{"compound": "wet chemical oxidation of the Zn-S bond in ZnS (cluster model Zn(OH)(H2O)2-SH) by aqueous Br2", "system": "explicit solvation by 3 extra waters, 1 molar etchant, oxidation in more than one elementary step", "method": "PBE0-D3(BJ)/SMD//B3LYP-D4", "remark": "this method missed its lab check; the vibrations don't confirm a saddle; includes the metal's uptake of water; the metal may hold too few waters", "free-energy change at 25 °C on going from the isolated reactants to the third transition state (formation of the Zn-Br bond) [kJ mol⁻¹]": -142.4}
{"compound": "aqueous cleavage of the Si-O bond of the silicon oxynitride cluster model Si(NH2)(OH)2-OSiH3 by OH⁻ with N(CH3)4⁺", "system": "explicit solvation by 3 extra waters, 1 molar etchant in preassociated form, associative channel", "method": "r2SCAN-D4/SMD//B3LYP-D4", "remark": "this method missed its lab check; in ωB97M-V/SMD it lies below a neighboring minimum, so is no barrier from that side", "G_rel of the 3rd TS (H transfer, T = 25 °C, zero at separated reactants) [kJ mol⁻¹]": -16.9}